DFT results

Q: What does HSE give for Ag substituting for Cu (site 2 of 3) in TiCu3Zn4 (P4/mmm) (1 in 12)?
A: The density of states within about 0.4 eV of the Fermi level is 0.402 states/eV per atom.

Task: estimate the GGA-PBEsol result for Hf_Sc (12-fold site) in ZnSc6Sb2 (P-62m, No. 189) (8.33% Hf-doped).
Answer: density of states within about 0.4 eV of the Fermi level 1.278 states/eV per atom